| Crystal | Symmetry | System | Functional | Remark | Result |
|---|---|---|---|---|---|
| single Au adatom at a square-microfacet (A-type) step on the Ir(111) surface | - | - | transition-state theory on r²SCAN+rVV10 | this method missed its lab check on barriers | periphery-diffusion hopping rate per path along the foot of the step at 25 °C 6000 s⁻¹; periphery-diffusion hopping rate per path along the foot of the step at 100 °C 330000 s⁻¹; periphery-diffusion hopping rate per path along the foot of the step at 250 °C 3.3e+07 s⁻¹; periphery-diffusion hopping rate per path along the foot of the step at 400 °C 4.1e+08 s⁻¹ |
| a-InGaZnO (In:Ga:Zn = 3:1:1) | - | O atom (bonded to 2 In and 1 Zn at 1.97 to 2.20 Å), defect-free, quenched sample 5 | r²SCAN with semicore states | such values missed their lab check; a learned potential made the glass | oxygen-17 quadrupolar coupling C_Q -4.10 MHz |
| [Cd(C2H8N2)(OH)(H2O)2]⁺ dissolved in water | - | distorted trigonal bipyramidal, singlet, ligand bound by 2 amine N; ligand, in any protonation state: ethylenediamine | ωB97M-V/SMD//B3LYP-D4 with no outer waters | - | E_HOMO -9.868 eV; E_LUMO (possibly a diffuse state) 0.575 eV; solvation free energy (continuum model) -333.5 kJ/mol; dipole moment about the center of mass 9.61 D |
| α-cristobalite SiO2(101) surface with 4.9 single silanol groups per nm² | - | band of the bend of CH bonded to two C and Hf (mixed with the C-C stretch of CH bonded to two C and Hf; the 3rd highest in wavenumber of 5 such; 2 modes per cell) at the reacting site after the step O-Hf(C5H5)(NMe2)(OH)* + H2O → O-Hf(C5H5)(OH)2* + HNMe2 (earlier: HfCp(NMe2)3 binds at O-H and loses NMe2 as HNMe2, then H2O replaces the grafted group's NMe2 with OH, releasing HNMe2), 1.6 nm² cell | r²SCAN+rVV10 | such values missed their lab check in r2SCAN+rVV10; the product may have lower forms | intensity-weighted mean harmonic frequency 1033 cm-1; harmonic wavenumber with deuterium substituted for hydrogen 785 cm-1 |
| substitutional C on the Si site with added F near the SiO2/4H-SiC{0001} interface | - | 0.8 Å into the 4H-SiC from interface 1, the Si face, (0001), of 4H-SiC against SiO2 | r²SCAN | one site in one model; includes a wider rearrangement of the stack; not checked against measurements | dissociation energy to interstitial F 7.3 Å inside the 4H-SiC, Fermi level at the top of the 4H-SiC valence band 5.87 eV |
| vacuum-separated ZrO2 (101) slab containing 6 cation planes and constructed from the tetragonal structure (space group P42/nmc) | - | indexed on a 3.6 × 3.6 × 5.2 Å cell, bare, doped with 1 Y for Zr and 1 interstitial H per 45 Å² cell, dopants in the middle layers | one-shot HSE06 on r²SCAN+rVV10 orbitals and geometries | not checked against measurements; the doped film is only metastable | incorporation energy of Y from bixbyite Y2O3 and H2O, with monoclinic ZrO2 as by-product 0.253 eV per Y |
| TiN | Fm-3m | In migration by the vacancy mechanism, on N's site, paired with a vacancy of N | optB86b-vdW on r²SCAN geometries | not checked against measurements | solute–vacancy binding energy (positive = attractive) 0.17 eV |
| sapphire (aluminium oxide) | - | hafnium-on-aluminum substitution neighboring a calcium-on-aluminum substitution, charge +2, spin 1, about C1 symmetry, nucleus: O with 3 Al at 1.87 to 1.94 Å, 1 O at 2.13 Å and 1 Ca at 2.14 Å, 5.83 Å from the atom with the most spin | r²SCAN on HSE06 geometries | - | electric quadrupole interaction constant eQV_zz/h of O-17 -6.20 MHz; Voronoi atomic spin population ρ 0.414 electrons |
| unpassivated (110) face of rutile-structured SnO2 | - | ordered monolayer of the carboxylic acid C12H25NO2 (R-COOH → RCOO* + H*, R = 11-aminoundecyl, H* on a surface anion), 2.33 molecules per nm², 1 per cell | rev-vdW-DF2 | not checked against measurements; sensitive to the slab's thickness | per-molecule reaction energy ΔE_r (from the uncoated surface and gaseous reactant, ΔE_r < 0 favorable) -3.39 eV; grafting energy per unit area from the vapour onto the ungrafted surface (negative = favourable) -7.9 eV/nm² |
| cubic ordered Ga0.25Al0.75P | P-43m | yttrium-on-gallium substitution, an ordered alloy | HSE06 | - | single stable charge state of the dopant 0.00 e |
| gas-phase ligand exchange Nb((CH3)3CN)(N(CH3)2)3 + SiH2I2 → Nb((CH3)3CN)(N(CH3)2)2I + SiH2IN(CH3)2 | - | - | PW6B95-D3(BJ)//ωB97X-D3(BJ) | not checked against measurements | enthalpy change at 298 K from the separated reactants to the singlet activated complex of step 2 of 2 -49.2 kJ/mol |
| reaction Cu(CH3)* + H* → Cu* + CH4* on Al/Cu-terminated θ-CuAl2(101) | - | - | rev-vdW-DF2 | - | stretched Cu-C bond length in the TS geometry (bond breaking) 2.09 Å; TS C···H distance (bond formation) 1.77 Å; magnitude of the imaginary vibrational wavenumber at the saddle point, slab kept rigid 834 cm-1; q_ads(TS), net Bader charge -0.87 e; ZPVE correction to the forward barrier height -0.03 eV |
| amorphous In-Ga oxide (In:Ga = 2:1) | - | O atom (neighbours In at 2.12 Å (which has 5 O), In at 2.20 Å (6 O), In at 2.31 Å (6 O), In at 2.33 Å (5 O)), defect-free, quenched sample 1, 1 eV broadening, energy scale calibrated to ZnO's measured peak | r²SCAN with a full core hole | such values missed their lab check; a learned potential made the glass | O K-edge onset energy (σ = 0.25 Mb) 531.53 eV; O K-edge XAS centroid (528–548 eV) 538.20 eV; oxygen K-edge absorption peak energy (1st of 3 peaks) 533.1 eV; O K-edge absorption peak energy (2nd of 3 peaks) 536.9 eV; photon energy at the 3rd of 3 O K-edge absorption maxima 545.6 eV |
| amorphous In-Ga-O with In:Ga = 1:5 | - | Ga atom (neighbours O at 1.84, 1.85, 1.90 and 2.28 Å; H at 1.59 Å; nearest metal Ga at 2.99 Å; 1.59 Å from the defect) at an O vacancy holding one H (charge +1; as H on metal; the missing O was bonded to 3 Ga; nearest metals Ga at 1.8 Å, Ga at 2.0 Å, Ga at 2.1 Å, Ga at 3.1 Å and Ga at 3.6 Å) | LAK on r²SCAN geometries | such values missed their lab check; a learned potential made the glass | ⁷¹Ga C_Q 7.3 MHz; asymmetry parameter of the nuclear quadrupole interaction 0.80 |
| gas-phase ligand-exchange reaction WHCl4 + AlH3 → WH2Cl3 + AlH2Cl | - | - | ωB97X-D3(BJ) | a structure keeps a stray imaginary mode | 298 K reaction entropy at 1 bar 26.9 J/(mol K); ZPE contribution to the enthalpy of reaction 3.1 kJ/mol |
| MgO | Fm-3m | Pd on Mg's site, charge 0, spin 1, about Oh symmetry, nucleus: Mg with 6 O at 2.10 to 2.11 Å, 2.98 Å from the atom with the most spin, mean of 12 alike | HSE06 | the isotropic part lacks core polarization | magnesium-25 hyperfine interaction along the principal axis of weakest coupling 0.11 MHz; intermediate-magnitude principal value of the ²⁵Mg hyperfine tensor 0.47 MHz; largest-magnitude ²⁵Mg A-tensor eigenvalue 0.51 MHz |
| AlN (aluminium nitride) | - | zirconium-on-aluminum substitution neighboring a boron-on-aluminum substitution, charge +1, atom: B with 4 N at 1.63 to 1.70 Å, part of the defect | HSE06 ΔSCF on r²SCAN geometries | such values missed their lab check, which had only other elements | B 1s core-level binding energy shift relative to substitutional B on the Al site in charge state 0 0.48 eV |
| the gas-phase dissociation Y(NMe2)2(OH) → Y(NMe2)2 + OH | - | - | r²SCAN-D4//ωB97X-D3(BJ) | not checked against measurements | 0 K bond dissociation energy 5.19 eV |
| cubic Fe (elemental iron) | Im-3m | brittle cleavage along a (100) sheet of Si solutes occupying Fe lattice sites, 3.22 Si per nm² or 1 per 4 primitive cells of the plane, neutral cell, cut between atomic planes 1.39 Å apart | PBEsol | - | maximum local magnetic moment at large rigid separation 2.89 Bohr magnetons |
| amorphous In-Ga-Zn oxide (In:Ga:Zn = 5:1:3) | - | O atom (of a hydroxyl; neighbours Zn at 2.15 Å (which has 4 O), In at 2.22 Å (6 O), Zn at 2.33 Å (5 O); H at 0.968 Å; 0.97 Å from the defect) at interstitial H (charge -1; as a hydroxyl; nearest metals Zn at 2.5 Å, Zn at 2.8 Å, In at 2.8 Å, In at 2.8 Å and Zn at 2.8 Å) | LAK on r²SCAN geometries | such values missed their lab check; a learned potential made the glass; it may ionize in a larger cell; metals trap two of the electrons, and in HSE06 such forms are almost never as stable as charge +1; includes a lasting rearrangement of the glass | oxygen-17 quadrupolar coupling C_Q -7.36 MHz; asymmetry parameter of the nuclear quadrupole interaction 0.03 |
| reaction Zr(CH3O)(MeCp)2(CH3)* → Zr(cyclo[C(CH3)CHCCHCH])(CH3O)(MeCp)(CH3)* + H* on Al-terminated D023-ZrAl3(110) | - | - | harmonic transition-state theory on r²SCAN+rVV10//rev-vdW-DF2 | the same calculation in rev-vdW-DF2 missed its lab check on barriers | base-10 logarithm of the forward reaction rate constant in s⁻¹ at 200 °C 4.8; base-10 logarithm of the forward reaction rate constant in s⁻¹ at 300 °C 6.2; base-10 logarithm of the forward reaction rate constant in s⁻¹ at 400 °C 7.3; log10 of the reverse rate constant in s⁻¹ at 300 °C, per site at unit coverages 1.7; common logarithm of the reaction probability per molecule striking the surface from the gas at 300 °C -2.0 |
| clean Mo(110) surface | - | band of the C-H stretch of CH3 bonded to Mo and Si (the highest in wavenumber of 3 such; 2 modes per cell) at the reacting site before the step F* + SiMe3* → SiMe3F (earlier: SiMe3F dissociates at its bond to F), 1.1 nm² cell | rev-vdW-DF2 | - | bond length averaged over the stretching bonds 1.103 Å |
| fourth intermediate in the aqueous cleavage of the Si-N bond of SiF3-N(SiH3)2 (a cluster model of silicon nitride) by HF | - | 6 further explicit waters, etchant at 1 mol/L, associative path; at this point: adduct | ωB97M-V/SMD//B3LYP-D4 | - | WBI(Si–N_leaving) 0.40; central Si atomic charge (IAO) 1.95 e; IAO charge q(N) of the leaving atom -1.09 e; new-bond Si–O Wiberg index 0.54 |
| vacuum-separated ZrO2 (101) slab containing 6 cation planes and constructed from the tetragonal structure (space group P42/nmc) | - | indexed on a 3.6 × 3.6 × 5.2 Å cell, bare, doped with 1 Mg for Zr and 1 O vacancy per 45 Å² cell, dopants in the middle layers | r²SCAN+rVV10 | not checked against measurements; the doped film is only metastable | dopant-induced mean bond-vector change of cation layer 1 (counted from each surface and averaged over both faces) 0.21 Å; dopant-induced mean bond-vector change of cation layer 2 (counted from each surface and averaged over both faces) 0.28 Å; dopant-induced mean bond-vector change of cation layer 3 (counted from each surface and averaged over both faces) 0.23 Å |